At the r²SCAN level, rhombohedral Ca2Pd6ZnB [No. 166] shows a d<sub>NN</sub>(Pd–B) of 2.06 Å, a d<sub>NN</sub>(Pd–Zn) of 2.53 Å and a d<sub>NN</sub>(Ca–Pd) of 3.01 Å.
At the r²SCAN+rVV10 level, SiH3Te [P-1] shows a d<sub>NN</sub>(Si–H) of 1.48 Å and a d<sub>NN</sub>(Si–Te) of 2.51 Å.
According to r²SCAN, Sc<sub>2</sub>PdGa<sub>3</sub> intermetallic [Fmmm, orthorhombic] has a d<sub>NN</sub>(Pd–Ga) of 2.49 Å, a d<sub>NN</sub>(Sc–Ga) of 2.95 Å and a d<sub>NN</sub>(Sc–Pd) of 2.96 Å.
At the r²SCAN level, the yttrium silver bismuth sulfide YAg<sub>2</sub>BiS<sub>4</sub> [P2/m, monoclinic] shows a d<sub>NN</sub>(Ag–S) of 2.76 Å, a d<sub>NN</sub>(Y–S) of 2.76 Å and a d<sub>NN</sub>(Bi–S) of 2.81 Å.